According to PET-OMAD-S (machine-learned potential), MgPb7SeS7 (Cm) has an atomic volume of 25.1 A^3/atom.